DFT results

We ran HSE06 hybrid DFT on a Si vacancy near the interface of HfO2/SiO2 on Si(110) (6.5 Å into the Si from interface 4, the lower (110) face of Si against SiO2, at a site bonded to 4 Si) (remark: one site in one model) and found that its total spin magnetic moment (q = +2) is 0.00 Bohr magnetons and its R_min(Si-Si) across the vacancy (charge +2) is 3.14 Å. We ran HSE06 hybrid DFT on the nitrogen vacancy with added hydrogen near the interface of pseudomorphic Al0.25Ga0.75N on GaN(0001) (1.0 Å into the Al0.25Ga0.75N from interface 1, the Ga face, (0001), of GaN against Al0.25Ga0.75N) (remark: one site in one model; the passivant doesn't stay bonded at the defect; its depth differs with its charge) and found that its total spin magnetic moment (q = +3) is 1 Bohr magnetons, its shortest bond length of the H atom, to N, charge state +3 is 1.029 Å, its q_IAO(H), charge state +3 is 0.27 e and its peak single-atom spin from Hirshfeld population analysis, on Ga, in the +3 charge state is 0.17 Bohr magnetons. When one N atom on free-standing monolayer h-BN with a vacancy cluster of one B and its three nearest neighbours (at the penetration transition state) is calculated with rev-vdW-DF2 on r2SCAN+rVV10 geometries (remark: bonds of the sheet break open; changing places with one of the sheet's atoms may be far easier), the net spin magnetic moment μs is 1 Bohr magnetons. We ran HSE06 hybrid DFT on near-interfacial interstitial C in a stack of nitrided SiO2 on the polar faces of 4H-SiC (5.6 Å into the amorphous SiO2 from interface 2, the C face, (000-1), of 4H-SiC against nitrided SiO2, bonded to 2 O + 1 Si at charge +2, bonded to 1 O + 2 Si at charge -2) (remark: one site in one model; its rebonding leaves an atom further out short of a bond; involves a charge that breaks a bond of the interface's own; the defect moves or rebonds away from this site) and found that its total spin magnetic moment (q = -1) is 1 Bohr magnetons, its shortest bond length of the C atom, to O, charge state -1 is 1.124 Å, its q_IAO(C), charge state -1 is 0.22 e and its peak single-atom spin from Hirshfeld population analysis, on Si, in the -1 charge state is 0.61 Bohr magnetons. We ran HSE06 hybrid DFT on N on Si's site with added H near the interface of SiO2 on Si0.75Ge0.25(001) strained to Si (z = 2.4 Å into Si0.75Ge0.25, with z = 0 at interface 1) (remark: one site in one model) and found that its total spin magnetic moment (q = 0) is 0.00 Bohr magnetons and its peak single-atom spin from Hirshfeld population analysis, on Si, in the 0 charge state is -0.12 Bohr magnetons. When a V_N–F pair near the Si3N4/GaN heterointerface on the polar faces (interface 1, GaN (0001) (Ga face)/amorphous Si3N4, d = 1.2 Å into the Si3N4) is calculated with HSE06 hybrid DFT (remark: one site in one model), the total spin magnetic moment (q = +1) is 1 Bohr magnetons, the shortest bond length of the F atom, to Si, charge state +1 is 1.668 Å, the q_IAO(F), charge state +1 is -0.47 e and the peak single-atom spin from Hirshfeld population analysis, on Si, in the +1 charge state is 0.47 Bohr magnetons. When Ti on Al's site with added H near the interface of amorphous Al2O3 on amorphous InGaZnO4 (1.3 Å into the amorphous Al2O3 from interface 1) is calculated with HSE06 hybrid DFT (remark: one site in one model; the passivant doesn't stay bonded at the defect; its depth differs with its charge), the total spin magnetic moment (q = +1) is 1 Bohr magnetons and the peak single-atom spin from Hirshfeld population analysis, on Ti, in the +1 charge state is 0.89 Bohr magnetons. When W on Ga's site with added H near the interface of amorphous Al2O3 on β-Ga2O3(-201) (7.0 Å deep, β-Ga2O3 side of interface 1) is calculated with HSE06 hybrid DFT (remark: one site in one model; the passivant doesn't stay bonded at the defect; its depth differs with its charge), the total spin magnetic moment (q = +2) is 2 Bohr magnetons and the peak single-atom spin from Hirshfeld population analysis, on W, in the +2 charge state is 1.57 Bohr magnetons. We ran HSE06 hybrid DFT on the W adatom on freestanding monolayer 2H-WSe2 under 4% biaxial tensile strain (remark: the same atoms are lower as another defect; such sites, shapes and spins missed their lab check) and found that its net spin magnetic moment (q = +1) is 1 Bohr magnetons and its net spin magnetic moment (q = 0) is 0.0 Bohr magnetons. When an O vacancy near the interface of monoclinic ZrO2(001) on amorphous SiO2 (0.5 Å into the monoclinic ZrO2 from interface 2, at a site bonded to 1 Si + 2 Zr) is calculated with HSE06 hybrid DFT (remark: one site in one model), the total spin magnetic moment (q = +2) is 0.00 Bohr magnetons and the minimum cross-vacancy Si-Zr distance, q = +2 is 3.68 Å. We ran HSE06-D3(BJ) on r2SCAN+rVV10 geometries on an isolated B atom on free-standing pristine single-layer 1H-WSe2 (at its lowest-energy site) (remark: a lower site may be missing) and found that its net spin magnetic moment μs is 1 Bohr magnetons and its computed band gap at Γ for a periodic sheet of 81 atoms is 0.89 eV. We ran HSE06 hybrid DFT on near-interface N_O in an a-HfO2/a-InGaZn4O7 stack (site with 1 Ga and 3 Zn neighbors in amorphous InGaZn4O7, 2.9 Å away from interface 2) (remark: one site in one model; its depth differs with its charge) and found that its total spin magnetic moment (q = +4) is 1 Bohr magnetons, its shortest bond length of the N atom, to O, charge state +4 is 1.329 Å, its q_IAO(N), charge state +4 is -0.03 e and its peak single-atom spin from Hirshfeld population analysis, on N, in the +4 charge state is 0.55 Bohr magnetons.